Simulation summary

Formula & System & Theory & Remark & Result \\
\hline
(110)-oriented InP with a clean surface & etch step CH3Cl(g) → CH3 (on 1 P) + Cl (on 1 In) (CH3Cl breaking its C-Cl bond), 1.47 nm^2 surface supercell & r2SCAN+rVV10 & - & Bader charge on the reacting In atom in the transition state 1.02 e; Bader charge on the reacting P atom in the transition state -0.81 e; Bader charge on the reacting C atom in the transition state 0.02 e; Bader charge on the reacting Cl atom in the transition state -0.47 e \\
bixbyite-structure In2O3(111) after fluorination, 10.1 F·nm⁻² & etch step *InF4 + *O + HF(g) + H2O(g) → *InF4-F + *O-H + H2O(g) (HF splitting its H-F bond over InF4 and O, with H2O as the proton's relay), supercell cross-section 1.78 nm² & r2SCAN+rVV10 & other bonds change too; the surface has many forms, and lower ones may exist; charges from the smooth valence density & Bader charge on the reacting In in the TS 2.07 e; Bader charge on the reacting F in the TS -0.73 e \\